Simulation summary

When Ti4Mo3Pt (Pmmm, no. 47) is calculated with BEEF-vdW, the computed E_g is 0.0 eV. We ran GLLB-SC on zinc silicon nitride (ZnSiN2) (P3m1, no. 156) (under an applied pressure of 9 GPa) and found that its computed minimum direct energy gap is 2.229 eV. We ran HSE on LaPt3 (Pm-3m, no. 221) and found that its D(E) averaged from about 0.2 eV below to about 0.2 eV above E_F is 0.490 states/eV per atom. We ran r²SCAN on wolframite-type ScTaO4 (P2/c) (+1% uniaxial strain along [100]) and found that its unit cell dimension a is 4.855 Å, its unit-cell parameter b is 5.664 Å, its c-axis length is 5.094 Å, its ρ is 6.877 g/cm3, its average distance from each atom to its closest neighbor is 1.953 Å and its minimum first-shell coordination distance d_min of Sc is 2.081 Å. We ran SCAN on LaPbSbO6 (P312, no. 149) (+1% biaxial strain parallel to (11-20)) and found that its ΔE vs. the undeformed cell is 1.361 meV per atom and its ⟨σ_∥⟩ (tension positive) is 1.649 GPa. When ZrCuGaAl (Pmmm, no. 47) is calculated with PET-OMAD-S (machine-learned potential), the ΔE_f is -0.5 eV/atom. When Pb5SSeTe3 (R3m, no. 160) is calculated with HSE, the computed minimum direct energy gap is 1.637 eV. We ran r²SCAN on Co2GaGe (Fm-3m, no. 225) (+1.5% biaxial strain parallel to (001)) (remark: without LO-TO splitting) and found that its highest optical phonon frequency at Γ is 215 cm⁻¹. We ran GGA-PBEsol on CuInGeS4 (I-4, no. 82) (+1% biaxial strain parallel to (100)) and found that its atomic volume is 22 Å³/atom. When H2AlI5 (P1) is calculated with LDA, the bulk elastic modulus is 11 GPa. When Sb2Se2Te (R-3m) (at 6 GPa) is calculated with TASK, the computed minimum direct energy gap is 0.271 eV. We ran r2SCAN+D3(BJ) on As4Se3Te3 (Cm, no. 8) (ε_biax = -3% in the (100) plane, all other strains zero) and found that its computed minimum direct energy gap is 0.484 eV. When NbMoRuC (P-6m2, no. 187) is calculated with SCAN+rVV10, the D(E) averaged from about 0.2 eV below to about 0.2 eV above E_F is 0.555 states/eV per atom. We ran HISS on CoSi2Al6 (P-62m, no. 189) (in the CoGa2Al6 lattice) and found that its D(E) averaged from about 0.2 eV below to about 0.2 eV above E_F is 0.288 states/eV per atom. When NbAuAl2 (P4/mmm, no. 123) (-1% biaxial strain parallel to (100)) is calculated with rMS-RPBEl, the atomic volume is 16 Å³/atom. We ran PBEsol+D3(BJ)-ATM on CdSnF6 (Fm-3m) and found that its total (electronic + ionic) dielectric constant is 5. When Ca3Mg3Ga2 (P-62m, no. 189) is calculated with N12-SX, the computed E_g is 0.0 eV. When MoVSe4 (P-6m2, no. 187) is calculated with LDA+SOC, the maximum local spin moment is 0.585 Bohr magnetons and the maximum magnitude of the site-projected orbital moment is 0.004 Bohr magnetons. When Sc3CoAl3Ga2 (P-62m) is calculated with MACE-MPA-0 (machine-learned potential), the lowest Γ-point phonon frequency excluding acoustic modes (imaginary reported as negative) is 131.0 cm⁻¹. When TiCdGa2 (P4/mmm, no. 123) is calculated with PBEsol+DMFT, the largest lasting magnetic moment of any d shell in the paramagnetic regime is 0.144 Bohr magnetons, the largest instantaneous d-shell moment m_inst is 1.679 Bohr magnetons and the quasiparticle mass renormalisation is 1.148. We ran HSE on Sr2MgCu (P4mm) and found that its ΔE_f is 0.0 eV/atom. When Li5NbO5 (C2/m, no. 12) is calculated with vdW-DF-cx, the computed minimum direct energy gap is 3.096 eV. We ran r²SCAN on Ga3AlAs2Sb2 (R3m, no. 160) (remark: without LO-TO splitting) and found that its highest optical phonon frequency at Γ is 362 cm⁻¹. We ran r2SCAN+D3(BJ) on C6Br4O6Ru2 (C2/m, no. 12) and found that its atomic volume is 19 Å³/atom.